reaction Ir(hfac)(CO)2(g) + 15/2 O3(g) → Ir(s) + 5/2 CF2O(g) + 9/2 CO2(g) + 15/2 O2(g) + HF(g), hfac: hexafluoroacetylacetonate by ωB97M-V with measured sublimation enthalpies (remark: this method missed its lab check) -> ΔH_298K for the reaction -31.32 eV
the reaction MoCp2Cl2(g) + 2 CH3CH(CH3)OH(g) → Mo(s) + 2 CpH(g) + 2 CH3C(CH3)O(g) + 2 HCl(g) by ωB97M-V with measured sublimation enthalpies (remark: this method missed its lab check) -> ΔH_298K for the reaction 1.67 eV